Simulation summary

Q: What does r2SCAN shifted to the HSE06 gap give for Ba3Yb2O5Cl2 (I4/mmm)?
A: The refractive index at long wavelengths is 1.76, the electronic permittivity is 3.09, the refractive index at 589 nm is 1.77, the birefringence at long wavelengths is 0.009, the birefringence at 589 nm is 0.011 and the Abbe number is 69.

Q: What does r2SCAN meta-GGA give for Pt (I4/mmm)?
A: The resistivity times mean free path along worst axis is 7.40 ×10⁻¹⁶ Ω m².

Task: estimate the HSE06 hybrid DFT result for C26H20B2F8N8Pd (P-1).
Answer: theoretical least direct gap 3.69 eV and theoretical band gap with spin-orbit coupling 3.61 eV

Task: estimate the r2SCAN meta-GGA result for Ag5Si2S7 (Cc) (remark: metallic, and in good metals electrons carry most of the heat).
Answer: bulk over shear modulus 5.25, longitudinal sound speed 3.83 km/s, transverse sound speed 1.49 km/s, mean sound speed 1.69 km/s, Debye temperature 182 K and minimum lattice thermal conductivity 0.49 W/(m K)